Calculated properties

- La2AuO2 (I4/mmm, #139): optB88-vdW formation energy -2.82 eV per atom
- MgBeSnPbP2As2 (P1, #1): HSE06 hybrid DFT volume 23.9 Å³ per atom
- TaNbCo2Si2 (P-4m2, #115), biaxial ε∥ = +1.5%, (001) plane: HSE06 hybrid DFT (remark: doubtful: the step to a band edge, which was taken from another method's bands, may not hold here) theoretical smallest direct gap 1.958 eV
- Ba2LaRuO6 (R-3, #148), uniaxially strained by +2% along [11-20], zero transverse strain: PET-OMat-S (machine-learned potential) (remark: not the ground state) lowest optical phonon at the zone centre (negative if imaginary) 33.08 cm⁻¹